Calculated properties

1. bare W(110), reaction MoCl5 → MoCl4* + Cl* at a full inhibitor layer of C6H6 (bound by C6H6 → C6H5* + ½ H2; 2.7 per nm²), 1.48 nm² cell, gas at 10 Pa: transition-state theory on r²SCAN+rVV10 (remark: not checked against measurements; each molecule is taken to wait as the bound ion; from a constrained structure, not a true saddle; the inhibitors move aside, over an unknown barrier; the rate leaves out the wait in a deeper state, so may be far too fast; the top may be a constrained point on the way into the layer; with estimated vibrations) log10 of the back-reaction rate constant in s⁻¹ at 400 °C 3.4